First-principles data

RPA@r²SCAN predicts that MgZn2O3 in Immm has an energy relative to the Imm2 structure of 11.30 meV/atom. r²SCAN+D4 gives Al$_{2}$SSe$_{2}$ in I4$_{1}$md (remark: doubtful: it includes the strain energy of another functional's geometry) an energy relative to the Imm2 structure of 42.74 meV/atom.